Calculated properties

crystal & theory & remark & result \\
\hline
P63/mmc Dy(0001) on P6/mmm YGa2(0001) & r2SCAN+rVV10 & - & interface separation energy 3.04 J m-2; minimum atom–atom distance between film and substrate 2.84 Å; ΔΦ (Dy relative to YGa$_2$) -1.02 eV \\
R-3 ZnTiO3(0001) on P63mc CdSe(0001)B, fit 2 & r2SCAN+rVV10 & - & interface separation energy 0.962 J m-2; minimum atom–atom distance between film and substrate 2.20 Å; interface dipole 0.199 eV \\
body-centered cubic Li(110)/tetragonal TiGa$_3$(112) stack & r2SCAN+rVV10 & - & interface separation energy 1.63 J m-2; minimum atom–atom distance between film and substrate 2.51 Å; ΔΦ (Li relative to TiGa$_3$) -0.971 eV \\
Fm-3m ZrN(100) on P4/nmm AgLaOS(001) & r2SCAN+rVV10 & this method failed a lab check: work of separation & interface separation energy 1.30 J m-2 \\